1. Pt2HfS3Se3 (P3m1, No. 156), V_S× center (site 1 of 3), 36-atom cell, from the pure elements: r²SCAN-L (remark: doubtful: it includes the strain energy of another functional's geometry) defect formation enthalpy ΔHf 1.97 eV
2. Si (P21/m), neutral Si vacancy (site 1 of 9), 36-atom cell, from the pure elements: r²SCAN+rVV10 (remark: doubtful: the cell, or its vacuum, may be too small for this result) defect formation enthalpy ΔHf 2.31 eV
3. Zn5CdMg2O8 (P3m1, No. 156), Zn_i× center, 48-atom cell, from the pure elements: r²SCAN+D3(BJ)+SOC (remark: doubtful: it includes the strain energy of another functional's geometry) defect formation enthalpy ΔHf 1.19 eV
4. Mo3TiSe7Te (P1, No. 1), Mo_Se× center (site 2 of 7), 24-atom cell, from the pure elements: HSE06 (remark: doubtful: it includes the strain energy of another functional's geometry) defect formation enthalpy ΔHf 3.75 eV
5. YFePd6 (P4/mmm), neutral Y vacancy, 32-atom cell, from the pure elements: r2SCAN defect formation enthalpy ΔHf 5.03 eV
6. Al3Ni2CoRu2 (R3m, No. 160), V_Co× center, 32-atom cell, from the pure elements: HSE06 (remark: doubtful: it includes the strain energy of another functional's geometry) defect formation enthalpy ΔHf 1.73 eV
7. TiLu2O5 (C2/c, No. 15), V_O× center (site 2 of 3), 32-atom cell, from the pure elements: MACE-MPA-0 (machine-learned potential) defect formation enthalpy ΔHf 6.20 eV
8. InWO4 (Cmmm, No. 65), In_W× center, 24-atom cell, from the pure elements: HSE06 (remark: doubtful: it includes the strain energy of another functional's geometry) defect formation enthalpy ΔHf 0.36 eV
9. WNbTa6C8 (Immm, No. 71), V_Ta× center (site 1 of 3), 32-atom cell, from the pure elements: PET-OMat-S (machine-learned potential) defect formation enthalpy ΔHf 3.44 eV
10. Sc4Sb3Se (Cmmm, No. 65), Sc_i× center, 32-atom cell, from the pure elements: r2SCAN defect formation enthalpy ΔHf 2.86 eV
11. Sr4LiB3N6 (Im-3m, No. 229), V_B× center, 28-atom cell, from the pure elements: r2SCAN defect formation enthalpy ΔHf 5.11 eV
12. SnHfS2Te2 (P3m1, No. 156), V_Te× center (site 2 of 4), 36-atom cell, from the pure elements: r²SCAN+D3(BJ) (remark: doubtful) defect formation enthalpy ΔHf 3.16 eV
13. MnTlLi2Br6 (P-1, No. 2), V_Br× center (site 2 of 3), 30-atom cell, from the pure elements: r2SCAN defect formation enthalpy ΔHf 0.86 eV
14. Na2K2SSe (P4mm, No. 99), H_i× center, 24-atom cell, from the pure elements: r2SCAN defect formation enthalpy ΔHf 1.85 eV
15. AlCo2Ge (P4/mmm, No. 123), V_Al× center, 32-atom cell, from the pure elements: HSE06 (remark: doubtful: it includes the strain energy of another functional's geometry) defect formation enthalpy ΔHf 2.08 eV
16. TaMoS2Se2 (P-6m2, No. 187), Ta_i× center, 24-atom cell, from the pure elements: SCAN (remark: doubtful: it includes the strain energy of another functional's geometry) defect formation enthalpy ΔHf 0.55 eV
17. AlGaSb2 (C222, No. 21), Ga_Al× center (site 2 of 2), 24-atom cell, from the pure elements: AM05 (remark: doubtful: it includes the strain energy of another functional's geometry) defect formation enthalpy ΔHf -0.11 eV
18. CaBaN4 (C2, No. 5), Ca_Ba× center, 24-atom cell, from the pure elements: HSE06 (remark: doubtful: it includes the strain energy of another functional's geometry) defect formation enthalpy ΔHf 0.32 eV
19. Pb8Se3Te5 (P-4m2, No. 115), V_Se× center (site 1 of 2), 32-atom cell, from the pure elements: r2SCAN defect formation enthalpy ΔHf 2.68 eV
20. Mg3IrCu2 (P-3m1), neutral Ir vacancy, 48-atom cell, from the pure elements: r2SCAN defect formation enthalpy ΔHf 0.96 eV
21. GaAlNAs (P2221), neutral Ga vacancy, 32-atom cell, from the pure elements: r2SCAN defect formation enthalpy ΔHf 1.20 eV
22. Ir3MnLa2P4 (P-4m2, No. 115), Mn_P× center (site 1 of 3), 30-atom cell, from the pure elements: PET-OMat-S (machine-learned potential) defect formation enthalpy ΔHf 1.78 eV
23. Ge7S2SeTe4 (Cm, No. 8), V_S× center (site 1 of 2), 42-atom cell, from the pure elements: r2SCAN (remark: doubtful: it includes the strain energy of another functional's geometry) defect formation enthalpy ΔHf 2.09 eV
24. Zn3RhCa3 (P-1, No. 2), V_Ca× center (7-fold site), 28-atom cell, from the pure elements: r2SCAN defect formation enthalpy ΔHf 1.38 eV
25. HfTiMoSi6 (P2), neutral Si-on-Ti antisite, 36-atom cell, from the pure elements: r2SCAN defect formation enthalpy ΔHf 4.74 eV
26. La2Rh3Ge (R-3m), neutral La-on-Rh antisite, 24-atom cell, from the pure elements: r2SCAN defect formation enthalpy ΔHf 3.07 eV
27. Zr5N5O2 (C2/m, No. 12), V_Zr× center (next to 5 N and 2 O), 36-atom cell, from the pure elements: optPBE-vdW (remark: doubtful: it includes the strain energy of another functional's geometry) defect formation enthalpy ΔHf 6.80 eV
28. Zr2Se3Te, V_Se× center (site 3 of 3) in a sheet, 24-atom cell, from the pure elements: HSE06 (remark: doubtful: it includes the strain energy of another functional's geometry) defect formation enthalpy ΔHf 3.13 eV
29. Mn2FeGa (Fm-3m), neutral Ga vacancy, 32-atom cell, from the pure elements: PBEsol defect formation enthalpy ΔHf 2.62 eV
30. SnAg4Ba2Ge3 (P-4m2, No. 115), Ge_i× center, 30-atom cell, from the pure elements: rev-vdW-DF2 (remark: doubtful: it includes the strain energy of another functional's geometry) defect formation enthalpy ΔHf 1.74 eV
31. Pb7Se3Te4 (Cm, No. 8), H_i× center, 42-atom cell, from the pure elements: r2SCAN defect formation enthalpy ΔHf 1.80 eV
32. CaSb3 (C2/m, No. 12), Ca_Sb× center (3-fold site), 32-atom cell, Sb-rich: r2SCAN defect formation enthalpy ΔHf 1.04 eV